Relaxed structures from a DFT study of the reaction SiH3N(CH3)2* → SiH2N(CH3)2* + H* on Si-terminated Mo3Si(110) precovered with 14.8 F per nm²

They can include metastable forms and reference structures, such as a clean host or a free molecule. Learned potentials proposed many of the starting structures, and made any amorphous part.

A slab (F20Mo48Si24), relaxed in rev-vdW-DF2 with the first 32 atoms held:
92
Lattice="11.9807 0 0 -3.9936 11.2955 0 0 0 25" pbc="T T F"
Si 5.99 0 6
Si 9.984 1.412 6
Si 1.997 2.824 6
Si 5.99 4.236 6
Si -1.997 5.648 6
Si 1.997 7.06 6
Si 5.99 8.472 6
Si -1.997 9.884 6
Mo 0.499 0.706 6.865
Mo 3.494 0.706 6.865
Mo -0.499 3.53 6.865
Mo 8.486 3.53 6.865
Mo 4.493 6.354 6.865
Mo 7.488 6.354 6.865
Mo 0.499 9.178 6.865
Mo 3.494 9.178 6.865
Mo 7.987 0.706 7.729
Mo 5.99 2.118 7.729
Mo 3.994 3.53 7.729
Mo 1.997 4.942 7.729
Mo 0 6.354 7.729
Mo -1.997 7.766 7.729
Mo 7.987 9.178 7.729
Mo 5.99 10.589 7.729
Mo 1.498 2.118 8.594
Mo 10.483 2.118 8.594
Mo 6.489 4.942 8.594
Mo 9.485 4.942 8.594
Mo 2.496 7.766 8.594
Mo 5.491 7.766 8.594
Mo -1.498 10.589 8.594
Mo 1.498 10.589 8.594
Si 3.992 1.433 9.399
Si 8.003 2.819 9.434
Si 0.004 4.259 9.415
Si 3.991 5.638 9.424
Si 7.998 7.078 9.423
Si -0.001 8.455 9.41
Si 3.989 9.895 9.431
Si -3.98 11.287 9.44
Mo 6.532 0.781 10.291
Mo 9.453 0.656 10.353
Mo 5.475 3.486 10.384
Mo 2.535 3.604 10.38
Mo 1.473 6.3 10.404
Mo -1.445 6.414 10.391
Mo -2.524 9.115 10.381
Mo 6.531 9.236 10.364
Mo 8 4.951 11.03
Mo 0.023 2.137 11.069
Mo 6.007 6.348 11.124
Mo 4.028 7.767 11.051
Mo 0.017 10.582 11.056
Mo 2.012 0.729 11.166
Mo 9.975 3.555 11.167
Mo 2.025 9.153 11.153
Mo 4.449 1.92 11.941
Mo 7.52 2.165 11.986
Mo 0.463 4.697 11.977
Mo 3.539 5.125 11.998
Mo 8.441 7.608 11.992
Mo -0.448 7.994 11.959
Mo 4.448 10.524 12.041
Mo 7.503 10.771 11.995
Si 1.912 11.232 12.725
Si 10.189 1.512 12.913
Si 5.839 8.438 12.9
Si 2.033 2.285 13.214
Si -1.873 10.523 13.235
Si 6.227 4.997 13.312
Si 9.872 4.798 13.351
Si 2.096 7.974 13.387
F 1.91 3.995 13.569
F -1.787 8.826 13.568
F 8.617 1.002 13.659
F 6.704 3.418 13.707
F 2.712 6.449 13.711
F 9.425 6.4 13.67
F 7.381 8.308 13.745
F 3.642 2.304 13.905
F 4.653 4.751 13.886
F -0.52 5.029 13.935
F 0.505 7.548 13.877
F -3.409 10.589 13.96
F 5.063 8.124 14.295
F 1.968 11.259 14.343
F 10.716 1.932 14.378
F -0.958 10.923 14.49
F 1.309 1.844 14.566
F 9.206 4.148 14.648
F 6.826 5.741 14.593
F 2.511 8.712 14.733
